DFT results

## a-(HfO$_{2}$)$_{0.667}$(Al$_{2}$O$_{3}$)$_{0.247}$(Ta$_{2}$O$_{5}$)$_{0.087}$
r2SCAN+rVV10 results
remark: a learned potential made the glass; this method failed its lab check; its conductivities tend to be low
thermal conductivity (Allen-Feldman, 300 K): 0.851 W/m-K
α(300 K): 0.336 mm²/s

## a-(ZnO)$_{0.403}$(Ga$_{2}$O$_{3}$)$_{0.195}$(In$_{2}$O$_{3}$)$_{0.148}$(ZrO$_{2}$)$_{0.255}$
r2SCAN+rVV10 results
remark: a learned potential made the glass
harmonic specific heat at 500 K: 0.521 J/(g K)
harmonic specific heat at 600 K: 0.537 J/(g K)

## a-Ga$_{8}$Si$_{23}$Te$_{69}$ (at.%)
r2SCAN results
remark: a learned potential made the glass
static relative permittivity: 14.250

## a-(Lu$_{2}$O$_{3}$)$_{0.227}$(HfO$_{2}$)$_{0.417}$(TiO$_{2}$)$_{0.356}$
r2SCAN+rVV10 results
remark: a learned potential made the glass; this method failed its lab check; its conductivities tend to be low
thermal conductivity at 100 K from Allen-Feldman theory: 0.372 W/m-K
thermal conductivity at 150 K from Allen-Feldman theory: 0.512 W/m-K
thermal conductivity at 200 K from Allen-Feldman theory: 0.620 W/m-K
thermal conductivity at 250 K from Allen-Feldman theory: 0.700 W/m-K
thermal conductivity at 400 K from Allen-Feldman theory: 0.832 W/m-K
thermal conductivity at 500 K from Allen-Feldman theory: 0.874 W/m-K